Task: estimate the PET-OMat-S (machine-learned potential) result for TiVN (space group P3m1, trigonal).
Answer: bulk modulus B 193 GPa

Task: estimate the PET-MAD-S 1.6 (machine-learned potential) result for ordered Al$_{2}$Se$_{2.5}$S$_{0.5}$ (space group Cm, monoclinic).
Answer: bulk modulus B 33 GPa

Task: estimate the PBEsol result for Co7Pt (space group Fm-3m).
Answer: bulk modulus B 232 GPa

Task: estimate the PBEsol result for TaRhCu$_{4}$ (space group F$\bar{4}$3m, cubic).
Answer: bulk modulus B 221 GPa

Task: estimate the PBEsol result for FeRuPd$_{6}$Ni$_{4}$ (space group C2/m, monoclinic) (remark: doubtful: it relaxed to a cell whose proportions differ from the given one's by over 8%).
Answer: bulk modulus B 203 GPa

Q: What does PBEsol give for TiNb2Si6 (space group C222)?
A: The bulk modulus B is 177 GPa.

Task: estimate the PET-OMAD-S (machine-learned potential) result for Hg$_{3}$S$_{2}$Te (space group Cc, monoclinic).
Answer: bulk modulus B 50 GPa

Q: What does HISS give for ordered In$_{0.25}$Ga$_{0.75}$Se (space group Pm$\bar{3}$m, cubic)?
A: The bulk modulus B is 69 GPa.

Task: estimate the HSE06 result for La2CoPdC (space group P4/mmm).
Answer: bulk modulus B 102 GPa

Task: estimate the HISS result for NbV$_{3}$O$_{10}$ (space group Pm, monoclinic).
Answer: bulk modulus B 85 GPa

Q: What does PET-MAD-S 1.6+D3(BJ) (machine-learned potential) give for Pd$_{3}$V$_{2}$S$_{8}$ (space group P$\bar{3}$m1, trigonal) (remark: doubtful: it relaxed to a cell whose proportions differ from the given one's by over 8%)?
A: The bulk modulus B is 29 GPa.

Task: estimate the PBEsol result for BaPdAg$_{2}$ (space group R$\bar{3}$m, rhombohedral).
Answer: bulk modulus B 52 GPa

Task: estimate the PET-OMat-S (machine-learned potential) result for MnPdCo$_{5}$Ni (space group Amm2, orthorhombic).
Answer: bulk modulus B 135 GPa

Task: estimate the PET-MAD-S 1.6+D3(BJ) (machine-learned potential) result for ordered MoS$_{0.5}$Se$_{0.5}$Te (space group C2/m, monoclinic).
Answer: bulk modulus B 39 GPa

Task: estimate the PBEsol result for Cs$_{2}$KIrH$_{6}$ (space group Fm$\bar{3}$m, cubic).
Answer: bulk modulus B 25 GPa

Task: estimate the PBEsol result for AlSnS$_{2}$ (space group R$\bar{3}$m, rhombohedral).
Answer: bulk modulus B 70 GPa

Q: What does MACE-MPA-0 (machine-learned potential) give for Ca$_{2}$LaYGa$_{4}$Si$_{2}$Ge$_{2}$ (space group C2/m, monoclinic)?
A: The bulk modulus B is 59 GPa.

Task: estimate the r2SCAN result for Ni2AgAl3 (space group P4/mmm).
Answer: bulk modulus B 142 GPa

Task: estimate the PBEsol result for SrCaGe (space group F$\bar{4}$3m, cubic).
Answer: bulk modulus B 33 GPa

Task: estimate the PET-MAD-S 1.6+D3(BJ) (machine-learned potential) result for Sr$_{2}$MgSb$_{2}$ (space group Cmc2$_{1}$, orthorhombic).
Answer: bulk modulus B 33 GPa

Task: estimate the SevenNet-0 (machine-learned potential) result for CoGaGe (space group P4/nmm, tetragonal).
Answer: bulk modulus B 123 GPa

Q: What does r2SCAN give for ordered Hf$_{0.75}$Ti$_{0.25}$TaSi (space group Amm2, orthorhombic)?
A: The bulk modulus B is 183 GPa.

Q: What does PET-OMat-S (machine-learned potential) give for Cs2SrMnBr6 (space group P-3m1)?
A: The bulk modulus B is 8 GPa.

Q: What does PET-MAD-S 1.6 (machine-learned potential) give for BaPt$_{4}$Al$_{4}$ (space group I4/m, tetragonal)?
A: The bulk modulus B is 111 GPa.